compound & method & remark & total energy with respect to the P3121 structure [meV per atom] \\
\hline
low cristobalite (SiO2) & r²SCAN & doubtful: it includes the strain energy of another functional's geometry & 6.10 \\
β-quartz BeF2 & GGA-PBEsol & - & 2.94 \\